[HSE06 hybrid DFT] Sc3Sn [P6_3/mmc]: lowest zone-center optical phonon frequency (negative if imaginary) = 109.4 1/cm
[BEEF-vdW] Sr2BN2Cl [R-3m]: lowest zone-center optical phonon frequency (negative if imaginary) = 51.09 1/cm
[HSE06 hybrid DFT] SrCu2Te2 [I4/mmm]: lowest zone-center optical phonon frequency (negative if imaginary) = 45.77 1/cm
[HSE06 hybrid DFT] Ca2O2Cl3 [C2/m], uniaxial strain ε = -1% along [100]: lowest zone-center optical phonon frequency (negative if imaginary) = 84.37 1/cm
[PET-OMat-S (machine-learned potential)] Cd4SnSe5 [I4/mmm], constrained to the Cd4SnS5 lattice: lowest zone-center optical phonon frequency (negative if imaginary) = 28.99 1/cm
[HSE06 hybrid DFT] Ni5Al3 [Cmmm]: lowest zone-center optical phonon frequency (negative if imaginary) = 123.3 1/cm
[DFT (PBEsol)] CsSnH [Ama2], applied [010]–[100] shear of +1.5%: lowest zone-center optical phonon frequency (negative if imaginary) = 39.73 1/cm
[PET-OMat-S (machine-learned potential)] Be3ZnSe4 [P-43m]: lowest zone-center optical phonon frequency (negative if imaginary) = 99.63 1/cm